Simulation summary

r2SCAN+rVV10 shifted to the HSE06 gap predicts that AgAuO2 (space group C2/m) has a n(589 nm) at 19° from the a axis of 2.42, a n (E ∥ b, λ = 589 nm) of 2.98 and a refractive index at 589 nm at 42° to the c axis of 3.54.
r2SCAN+U shifted to the HSE06 gap gives ZnWF6 (space group R-3) a n(E ⊥ c) at 589 nm of 1.62 and a refractive index along the c axis at 589 nm of 1.63.
r2SCAN shifted to the HSE06 gap predicts that PuSbO4(OH)2 (space group P-1) has a RI at 589 nm (vibration direction 47° from b) of 1.88, a n(589 nm) at 13° from the a axis of 2.23 and a refractive index at 589 nm at 7° to the c axis of 2.28.
r2SCAN+rVV10 shifted to the HSE06 gap predicts that scandium oxide chloride (ScOCl) (space group Pmmn) has an index of refraction along a at a wavelength of 589 nm of 1.94, a n (E ∥ b, λ = 589 nm) of 1.83 and a refractive index along the c axis at 589 nm of 1.87.
r2SCAN+rVV10 shifted to the HSE06 gap predicts that Mg(SCN)2·4H2O (space group P21/c) has a refractive index at 589 nm at 4° to the c axis of 1.54, a refractive index at 589 nm nearly normal to the bc plane of 1.72 and a n (E ∥ b, λ = 589 nm) of 1.85.
r2SCAN shifted to the HSE06 gap gives Li2CoCrS4 (space group C2/m) a refractive index at 589 nm nearly normal to the bc plane of 3.23, a RI at 589 nm (vibration direction 3° from b) of 3.82 and a refractive index at 589 nm at 6° to the c axis of 3.92.
r2SCAN shifted to the HSE06 gap predicts that Am3CmV4O16 (space group C222) has an index of refraction along a at a wavelength of 589 nm of 2.20, a n (E ∥ b, λ = 589 nm) of 2.05 and a refractive index along the c axis at 589 nm of 2.05.
r2SCAN+rVV10 shifted to the HSE06 gap predicts that lithium scandium bromide (Li3ScBr6) (space group C2) has a principal refractive index at 589 nm (axis nearly normal to the ab plane) of 1.92, a n(589 nm) at 3° from the a axis of 1.93 and a n (E ∥ b, λ = 589 nm) of 1.94.
r2SCAN+rVV10 shifted to the HSE06 gap predicts that CsCmPo2 (space group R-3m) has a n(E ⊥ c) at 589 nm of 3.42 and a refractive index along the c axis at 589 nm of 2.91.
r2SCAN shifted to the HSE06 gap predicts that BaPbCr2O8 (space group C2/m) has a n(589 nm) at 9° from the a axis of 2.10, a principal refractive index at 589 nm (axis nearly normal to the ab plane) of 2.20 and a n (E ∥ b, λ = 589 nm) of 2.23.
r2SCAN+rVV10 shifted to the HSE06 gap predicts that C16H15N3 (space group P-1) has a refractive index at 589 nm at 46° to the c axis of 1.58, a RI at 589 nm (vibration direction 41° from b) of 2.10 and a n(589 nm) at 40° from the a axis of 2.16.
r2SCAN shifted to the HSE06 gap gives RbY2CuS4 (space group Cmcm) an index of refraction along a at a wavelength of 589 nm of 2.49, a n (E ∥ b, λ = 589 nm) of 2.41 and a refractive index along the c axis at 589 nm of 2.57.